Calculated properties

KTlBa₂Br₆ (space group R3, rhombohedral) by HSE06 (remark: without LO-TO splitting) -> top zone-centre optical mode 128 cm^-1
KYS₂ (space group R3̄m, rhombohedral), -1% biaxial strain parallel to (112̄0) by r2SCAN+D3(BJ)-ATM (remark: without LO-TO splitting) -> top zone-centre optical mode 281 cm^-1
NaZnP (space group P63/mmc) by PBEsol (remark: without LO-TO splitting) -> top zone-centre optical mode 346 cm^-1
paraelectric BaAl₂O₄, +1.5% uniaxial deformation along [11̄00] by B3LYP+SOC (remark: without LO-TO splitting) -> top zone-centre optical mode 959 cm^-1
K₂InI₅ (space group C2, monoclinic) by r2SCAN (remark: without LO-TO splitting) -> top zone-centre optical mode 173 cm^-1
ReRh₂ (space group Cmcm, orthorhombic) by PET-OMat-S (machine-learned potential) (remark: without LO-TO splitting) -> top zone-centre optical mode 255 cm^-1
Ti₂VC₂Si (space group P6₃mc, hexagonal) by PET-OMAD-S (machine-learned potential) (remark: without LO-TO splitting) -> top zone-centre optical mode 686 cm^-1
InGa6Sb7 (space group R3m) by PBEsol (remark: without LO-TO splitting) -> top zone-centre optical mode 218 cm^-1
SnO (space group Pca21), at 4 GPa by r2SCAN+rVV10 (remark: doubtful: the cell's symmetry or starting geometry may have kept it from a lower structure; without LO-TO splitting) -> top zone-centre optical mode 491 cm^-1
NaN₃ (space group I4/mcm, tetragonal) by vdW-DF-cx (remark: without LO-TO splitting) -> top zone-centre optical mode 2026 cm^-1
TaCoIr₂ (space group I4̄m2, tetragonal) by r2SCAN (remark: without LO-TO splitting) -> top zone-centre optical mode 197 cm^-1
InAl₄As₄Sb (space group Imm2, orthorhombic) by PET-OMAD-S (machine-learned potential) (remark: without LO-TO splitting) -> top zone-centre optical mode 364 cm^-1
Cu₂InGaTe₄ (space group I4̄2m, tetragonal), +0.5% biaxial strain parallel to (001) by N12 (remark: without LO-TO splitting) -> top zone-centre optical mode 210 cm^-1
RbNaZrF6 (space group P312) by PBEsol (remark: without LO-TO splitting) -> top zone-centre optical mode 563 cm^-1
Ga₆N₂P₂SbAs (space group P1, triclinic) by r2SCAN (remark: without LO-TO splitting) -> top zone-centre optical mode 593 cm^-1
Rh₂PtCoAl₄ (space group R3̄m, rhombohedral) by PBEsol (remark: without LO-TO splitting) -> top zone-centre optical mode 345 cm^-1